DFT results

Compound, Space group, System, Method, Remark, Formation energy [eV]
rock-salt zirconium nitride, -, "neutral N monovacancy, 32-atom cell, Zr-rich", PET-OMat-S (machine-learned potential), -, -0.31
Sn2SSe2Te, P3m1, "neutral Te vacancy, 24-atom cell, from the pure elements", PET-OMAD-S (machine-learned potential), doubtful: it includes the strain energy of another functional's geometry, 0.49
hexagonal VBC, P-6m2, "neutral native B interstitial, 36-atom cell, from the pure elements", DFT (LDA), -, 2.72
orthorhombic hafnium germanate, Cmmm, "neutral Ge on the Hf site, 24-atom cell, from the pure elements", DFT-PBE, doubtful: the reference from which the result counts may be unsound, 6.03
NbWS2Se2, P3m1, "neutral Se vacancy (next to 3 W), 24-atom cell, from the pure elements", DFT-PBEsol, doubtful: it includes the strain energy of another functional's geometry, 3.27
Ta6AlSiC4, P-6m2, "neutral Ta vacancy (site 3 of 3), 48-atom cell, from the pure elements", MACE-MPA-0 (machine-learned potential), -, 4.30
B2S2Te, -, "neutral S vacancy in a sheet, 35-atom cell, from the pure elements", MACE-MPA-0 (machine-learned potential), -, 2.94
zinc-blende aluminum arsenide, F-43m, "neutral Al monovacancy, 54-atom cell, As-rich", DFT-PBE, doubtful, 2.87
rock-salt hafnium nitride, -, "neutral C in an interstitial position, 32-atom cell, Hf-rich", DFT-PBEsol, doubtful, 4.45
orthorhombic LaSc3N4 (lanthanum scandium nitride), Cmmm, "neutral La monovacancy, 32-atom cell, from the pure elements", RPBE, doubtful: it includes the strain energy of another functional's geometry, 5.79
triclinic lanthanum yttrium oxide, P1, "neutral O monovacancy (site 1 of 9), 30-atom cell, from the pure elements", MACE-MPA-0 (machine-learned potential), -, 6.05
tetragonal InGaAs2 (indium gallium arsenide), P-4m2, "neutral native As interstitial, 24-atom cell, from the pure elements", DFT (LDA), doubtful: it includes the strain energy of another functional's geometry, 2.43
orthorhombic SrCaRu2O6 (strontium calcium ruthenium oxide), Amm2, "neutral O monovacancy (site 2 of 4), 30-atom cell, from the pure elements", DFT-PBEsol, -, 4.18
rhombohedral AlSc4N5 (aluminum scandium nitride), R-3m, "neutral O in an interstitial position, 40-atom cell, from the pure elements", DFT-PBEsol, doubtful: it includes the strain energy of another functional's geometry, 0.42
rhombohedral InGa3P4 (indium gallium phosphide), R3m, "neutral Ga monovacancy (site 3 of 3), 32-atom cell, from the pure elements", RPBE+D3, doubtful: it includes the strain energy of another functional's geometry, 4.05
trigonal VSiC2, P3m1, "neutral Si on the C site (next to 4 V), 32-atom cell, from the pure elements", DFT-PBEsol, doubtful: it includes the strain energy of another functional's geometry, 2.10